| Formula | Space group | Case | Functional | Remark | Result |
|---|---|---|---|---|---|
| (110) Pt surface | - | 9.8 Å film | DFT-PBE | - | mean distance to the nearest neighbour 2.704 Å; distance between the film's outermost nuclei 8.116 Å; shortest distance between two atoms 2.689 Å |
| (111) PdMg$_3$ surface | #221 | 9.6 Å film | DFT-PBEsol | - | mean distance to the nearest neighbour 2.811 Å; distance between the film's outermost nuclei 7.341 Å; shortest distance between two atoms 2.720 Å |
| (11-20) RuPt surface | #187 | 8.2 Å film | DFT (r2SCAN) | - | mean distance to the nearest neighbour 2.578 Å; distance between the film's outermost nuclei 6.785 Å; shortest distance between two atoms 2.473 Å |
| (100) KIn$_4$ surface | #139 | 4.9 Å film | DFT-PBE | - | mean distance to the nearest neighbour 3.135 Å; distance between the film's outermost nuclei 2.525 Å; shortest distance between two atoms 2.912 Å |
| (111) fluorite-type AuGa$_2$ surface | - | 3.6 Å film | DFT-PBE | - | mean distance to the nearest neighbour 2.609 Å; distance between the film's outermost nuclei 1.238 Å; shortest distance between two atoms 2.609 Å |
| (110) rock salt HfN surface | - | 9.6 Å film | DFT-PBE | - | mean distance to the nearest neighbour 2.203 Å; distance between the film's outermost nuclei 7.871 Å; shortest distance between two atoms 2.145 Å |
| (010) WMoGeSi$_3$ surface | #38 | 4.6 Å film | DFT (r2SCAN) | - | mean distance to the nearest neighbour 2.523 Å; distance between the film's outermost nuclei 2.955 Å; shortest distance between two atoms 2.472 Å |
| (010) NbMnP surface | #62 | 3.6 Å film | DFT-PBE | - | mean distance to the nearest neighbour 2.420 Å; distance between the film's outermost nuclei 2.272 Å; shortest distance between two atoms 2.386 Å |
| CdI2-type FeBr$_2$ | #164 | 2D sheet, 1 layer | rVV10 | - | mean distance to the nearest neighbour 2.640 Å; height between the outermost atoms 3.034 Å; lattice constant a 3.742 Å |
| (010) FeB-type LaSi surface | - | 7.9 Å film | DFT-PBEsol | - | mean distance to the nearest neighbour 2.743 Å; distance between the film's outermost nuclei 6.117 Å; shortest distance between two atoms 2.371 Å |
| (11-20) Au$_3$AgIn surface | #156 | 9.2 Å film | DFT-PBE | - | mean distance to the nearest neighbour 2.792 Å; distance between the film's outermost nuclei 6.995 Å; shortest distance between two atoms 2.745 Å |
| (001) PdSe$_2$ surface | #205 | 6.2 Å film | DFT-PBE | - | mean distance to the nearest neighbour 2.488 Å; distance between the film's outermost nuclei 4.842 Å; shortest distance between two atoms 2.457 Å |
| CoPt2Ni | Pmmm | (110) surface, 6.4 Å film | DFT-PBEsol | - | mean distance to the nearest neighbour 2.570 Å; distance between the film's outermost nuclei 4.263 Å; shortest distance between two atoms 2.558 Å |
| (10-10) 4H-Ag surface | #194 | 9.9 Å film | DFT-PBEsol | - | mean distance to the nearest neighbour 2.832 Å; distance between the film's outermost nuclei 8.805 Å; shortest distance between two atoms 2.792 Å |
| (110) Mg$_2$SSe surface | #123 | 13.3 Å film | DFT (r2SCAN) | - | mean distance to the nearest neighbour 2.606 Å; distance between the film's outermost nuclei 11.09 Å; shortest distance between two atoms 2.490 Å |
| Ge$_3$Sb$_6$Se$_2$STe$_9$ | - | 2D sheet | DFT-PBEsol | - | mean distance to the nearest neighbour 2.896 Å; height between the outermost atoms 10.58 Å; lattice constant a 7.137 Å; mean distance from Se to its 6 nearest neighbours 2.966 Å; mean distance from S to its 6 nearest neighbours 2.924 Å |
| (010) Hg$_6$SeTe$_5$ surface | #8 | 13.7 Å film | DFT-PBEsol | - | mean distance to the nearest neighbour 2.729 Å; distance between the film's outermost nuclei 11.91 Å; shortest distance between two atoms 2.613 Å |
| (010) InGa$_2$AlP$_4$ surface | #8 | 9.9 Å film | DFT-PBE | - | mean distance to the nearest neighbour 2.385 Å; distance between the film's outermost nuclei 8.622 Å; shortest distance between two atoms 2.331 Å |
| WMoTe$_2$Se$_2$ | - | 2D sheet | DFT-PBEsol | - | mean distance to the nearest neighbour 2.580 Å; height between the outermost atoms 3.752 Å; lattice constant a 3.375 Å; lattice constant b 5.823 Å; mean distance from Se to its 3 nearest neighbours 2.523 Å; mean distance from Te to its 3 nearest neighbours 2.703 Å |
| (001) ZrGeO$_4$ surface | #88 | 5.3 Å film | DFT (r2SCAN) | - | mean distance to the nearest neighbour 1.832 Å; distance between the film's outermost nuclei 4.379 Å; shortest distance between two atoms 1.781 Å |
| GeBi2SeTe3 | R3m | sheet, 2 layers | rev-vdW-DF2 | - | mean distance to the nearest neighbour 2.976 Å; height between the outermost atoms 24.51 Å; mean spacing of the layers 13.45 Å |
| (11-20) CuInSe$_2$ surface | #160 | 4.2 Å film | DFT-PBE | - | mean distance to the nearest neighbour 2.460 Å; distance between the film's outermost nuclei 2.713 Å; shortest distance between two atoms 2.352 Å |
| (111) L12 NbCo$_3$ surface | - | 6.2 Å film | DFT-PBEsol | - | mean distance to the nearest neighbour 2.489 Å; distance between the film's outermost nuclei 4.104 Å; shortest distance between two atoms 2.482 Å |
| CdZn4Se5 | I-4m2 | (100) surface, 6.1 Å film | DFT-PBEsol | - | mean distance to the nearest neighbour 2.425 Å; distance between the film's outermost nuclei 4.547 Å; shortest distance between two atoms 2.387 Å |
| (10-10) CoAgSb$_2$ surface | #164 | 10.4 Å film | DFT (LDA) | - | mean distance to the nearest neighbour 2.537 Å; distance between the film's outermost nuclei 9.028 Å; shortest distance between two atoms 2.457 Å |
| (11-20) MnHgSeTe surface | #156 | 8.8 Å film | DFT-PBEsol | not the ground state | mean distance to the nearest neighbour 2.546 Å; distance between the film's outermost nuclei 7.175 Å; shortest distance between two atoms 2.426 Å |
| (001) FeTi$_2$S$_2$Se$_2$ surface | #12 | 10.5 Å film | DFT-PBEsol | doubtful | mean distance to the nearest neighbour 2.339 Å; distance between the film's outermost nuclei 9.981 Å; shortest distance between two atoms 2.280 Å |
| Ni3Sn4 | C2/m | (001) surface, 5.0 Å film | DFT (r2SCAN) | - | mean distance to the nearest neighbour 2.536 Å; distance between the film's outermost nuclei 2.965 Å; shortest distance between two atoms 2.517 Å |
| (110) TaMoCo$_2$ surface | #47 | 6.5 Å film | DFT-PBEsol | - | mean distance to the nearest neighbour 2.525 Å; distance between the film's outermost nuclei 4.389 Å; shortest distance between two atoms 2.507 Å |
| Cd5Se4Te | I-4m2 | (100) surface, 8.9 Å film | DFT-PBE | - | mean distance to the nearest neighbour 2.656 Å; distance between the film's outermost nuclei 7.298 Å; shortest distance between two atoms 2.627 Å |
| (110) RuNiGaAl surface | #99 | 4.2 Å film | DFT-PBEsol | - | mean distance to the nearest neighbour 2.481 Å; distance between the film's outermost nuclei 2.350 Å; shortest distance between two atoms 2.444 Å |
| (11-20) InGaAlP$_3$ surface | #156 | 6.0 Å film | DFT-PBE | - | mean distance to the nearest neighbour 2.392 Å; distance between the film's outermost nuclei 4.710 Å; shortest distance between two atoms 2.340 Å |